First-principles data

## SiH$_{3}$(NiPr$_{2}$) on 2×1-reconstructed Si$_{0.5}$Ge$_{0.5}$(100) with both atoms of each dimer capped by one Cl, coverage 0.82 per nm², reacted: split into SiC6H16NCl (with Cl from the surface, unbound) and H (on Ge), 1 Si-H bond opened
rev-vdW-DF2//r2SCAN+rVV10 results
remark: not checked against measurements; one random arrangement of the alloy; other products may be lower
energy change on reactive adsorption of the gas-phase molecule (negative if exothermic): -0.91 eV

## OH on GaN(0001) covered by Cl at three-quarters of a monolayer, counted per top Ga atom, coverage 0.95 per nm², reacted: its O on 2 Ga, Cl came loose from the slab, and in the surface 3 Ga-Cl bonds opened
RPBE-D3//r2SCAN+rVV10 results
remark: not checked against measurements; the slab has an unscreened polarization field; other products may be lower
energy change on reactive adsorption of the gas-phase molecule (negative if exothermic): -1.68 eV